First-principles data

PBEsol run on bare Ir(111), band of the symmetric Ir-Al stretch of Al bonded to two C and three Ir (one mode per cell) at the reacting site before the step Cl* + AlMe2* → AlMe2Cl (earlier: AlMe2Cl monomer dissociates at its bond to Cl), 1.0 nm² cell finished: mean length of the bonds involved in the stretch = 2.483 Å
HSE06 run on InGaZnO4 [P2/m], Ga on Zn's site next to a vacancy of Zn, with its cations ordered, net spin 1 μB at charge 0 and 0 μB at charge -1 (remark: one charge is never the lowest (negative U)) finished: (0/-) acceptor level above the valence band = 0.84 eV, (0/-) acceptor level below the conduction band = 2.18 eV
LAK on r2SCAN geometries run on amorphous In-Ga-Zn oxide (In:Ga:Zn = 2:1:2), O atom (bonded to 1 In, 1 Ga and 2 Zn; 2.51 Å from the defect) at an O vacancy with one H 2.9 Å away (charge -1; as H on metal; the missing O was bonded to 2 Ga and 1 Zn; the metals nearest to the vacant site are In at 2.1 Å, In at 2.1 Å, Zn at 2.2 Å, Zn at 3.3 Å and Ga at 3.4 Å) (remark: such values missed their lab check; a learned potential made the glass; it may ionize in a larger cell; metals trap two of the electrons, and in HSE06 such forms are almost never as stable as charge +1; includes a lasting rearrangement of the glass) finished: nuclear quadrupole coupling constant C_Q of ¹⁷O = 3.97 MHz
r2SCAN+rVV10 on r2SCAN geometries run on (10-10) surface of GaN with one NH2 bonded to each surface Ga and one H bonded to each surface N, recoil ejection of Ga(NH2) from the surface, kick along the outward normal to the group Ga(NH2) as a whole, which has 3 Ga-N bonds to the surface and whose Ga lies 2.47 Å below the highest atom, 0.99 nm² cell at 0 K (remark: not checked against measurements) finished: energy required to fully detach neutral Ga(NH2) without re-optimisation of either fragment = 7.80 eV
TASK run on an N vacancy with added H near the interface of Al2O3 on GaN(0001), 4.1 Å into the GaN from interface 1, the Ga face, (0001), of GaN against Al2O3 (remark: one site in one model; the passivant doesn't stay bonded at the defect; the same calculation in HSE06 missed its lab check) finished: (+2/0) charge transition level above the VBM of GaN = 1.73 eV
BEEF-vdW on rev-vdW-DF2 geometries run on unmodified niobium (110), ordered monolayer of the carboxylic acid C13H26O2 (R-COOH → RCOO* + ½ H2, R = dodecyl), 4.34 molecules per nm², 1 per cell (remark: not checked against measurements; a carboxylate has bent over, and binds through its carbon too) finished: average reaction energy per adsorbate (uncoated surface and gas as reference, negative = favourable) = -3.42 eV
r2SCAN molecular dynamics run on Si(100)-(2×1), with one H on each dimer atom, then modified (H replaced by I: 5.1 per nm²), recoil ejection of SiI from the surface, kick along the outward normal to the group SiI as a whole, which has 3 Si-Si bonds to the surface and whose Si lies 2.35 Å below the highest atom, 1.18 nm² cell at 0 K, one trajectory after a recoil of 28.13 eV, the departing fragment being the kicked atoms with any ligands that hung on them, less any that have broken away finished: kinetic energy of the departing fragment along the surface normal at t = 8.91 fs = 27.20 eV, kinetic energy of the departing fragment along the surface normal at t = 18.1 fs = 25.12 eV, kinetic energy of the departing fragment along the surface normal at t = 27.41 fs = 22.97 eV, kinetic energy of the departing fragment along the surface normal at t = 36.87 fs = 21.74 eV, kinetic energy of the departing fragment along the surface normal at t = 46.49 fs = 20.86 eV, kinetic energy of the departing fragment along the surface normal at t = 56.3 fs = 20.07 eV
B2GP-PLYP-D3(BJ)//ωB97X-D3(BJ) run on gaseous MnCp(CO)(OH2), name: aqua(carbonyl)(cyclopentadienyl)manganese (remark: a ground state's spin is unsure; spin-contaminated) finished: ΔE(quintet → triplet) excluding zero-point energy = 0.18 eV